According to HSE06 ΔSCF on r²SCAN+rVV10 geometries, an N atom (in C6H18N3Ti; bonded to 2 C and Ti; one of 3 alike) of the adsorbed product of the step N-H* + Ti(NMe2)4 → N-Ti(NMe2)3* + HNMe2 on β-Si3N4(0001) termination carrying 6.0 NH2 + 6.0 NH per nm² (adsorbed at an areal density of 0.67/nm²) (remark: its lab check passed, but had no case like this; the product may have lower forms) has an EB(N 1s) (adsorbate-free surface E_vac = 0, calibrated to one experimental line) of 402.11 eV and a N 1s binding energy shift relative to the substrate peak of 1.67 eV.